First-principles data

DFT-r2SCAN run on Al3W4Zr2C3 (space group C2/c) finished: electrons per atom (filled shells, C 2p) = 3.2, band centre from the Fermi level (filled shells, C 2p) = -5.40 eV